- (10-14) facet of MnCl2, top Mn atom (originally bonded to 5 Cl) carrying 1 CH3 (the surface has 1 Cl fewer), cell area 1.58 nm²: r2SCAN+rVV10 q_Bader(Mn) 1.38 e, total Bader charge on the ligands -0.58 e, outward displacement Δz of the manganese atom -0.02 Å, smallest bond length linking the manganese atom to the surface 2.44 Å, number of remaining Mn–surface bonds 3
- Mn substitution at W paired with a neighbouring H adatom, free-standing 2D 2H-WSe2: HSE06 hybrid DFT (remark: the same atoms are lower as another defect; such sites, shapes and spins missed their lab check) net atomic charge of Mn from Bader analysis, charge state 0 1.00 e, d_NN(H–Se), q = 0 1.48 Å, perpendicular height of the H atom above the sheet's outermost atomic plane for q = 0 1.16 Å, net atomic charge of H from Bader analysis, charge state 0 -0.08 e, total magnetic moment (spin only) in charge state -1 3 μ_B, d_NN(Mn–Se), q = -1 2.40 Å
- 4H-SiC, Mn at the C position, on the 2a site with 4 Si neighbours at a mean 1.89 Å: r2SCAN meta-GGA QTAIM charge of the Mn atom with the defect in the +2 charge state 0.18 e, QTAIM charge of the Mn atom with the defect in the +1 charge state -0.56 e, QTAIM charge of the Mn atom with the defect in the 0 charge state -0.79 e, QTAIM charge of the Mn atom with the defect in the -1 charge state -1.05 e
- tetragonal ZrO2, Mn_i defect: r2SCAN meta-GGA (remark: this charge state isn't settled) QTAIM charge of the Mn atom with the defect in the +7 charge state 1.97 e, QTAIM charge of the Mn atom with the defect in the +6 charge state 1.91 e, QTAIM charge of the Mn atom with the defect in the +4 charge state 1.90 e, QTAIM charge of the Mn atom with the defect in the +3 charge state 1.62 e, QTAIM charge of the Mn atom with the defect in the +2 charge state 1.41 e, QTAIM charge of the Mn atom with the defect in the +1 charge state 1.11 e
- Si2ON2 (Cmc21), interstitial Mn: r2SCAN meta-GGA QTAIM charge of the Mn atom with the defect in the +2 charge state 1.48 e, QTAIM charge of the Mn atom with the defect in the +1 charge state 0.92 e, QTAIM charge of the Mn atom with the defect in the -1 charge state 0.67 e, QTAIM charge of the Mn atom with the defect in the -2 charge state -0.12 e
- rutile (TiO2), Mn_Ti defect: r2SCAN meta-GGA (remark: this charge state isn't settled) QTAIM charge of the Mn atom with the defect in the +3 charge state 2.16 e, QTAIM charge of the Mn atom with the defect in the 0 charge state 2.04 e, QTAIM charge of the Mn atom with the defect in the -1 charge state 1.89 e, QTAIM charge of the Mn atom with the defect in the -2 charge state 1.69 e
- wurtzite GaN, Mn_Ga defect: r2SCAN meta-GGA QTAIM charge of the Mn atom with the defect in the +2 charge state 1.69 e, QTAIM charge of the Mn atom with the defect in the +1 charge state 1.63 e, QTAIM charge of the Mn atom with the defect in the 0 charge state 1.51 e, QTAIM charge of the Mn atom with the defect in the -1 charge state 1.30 e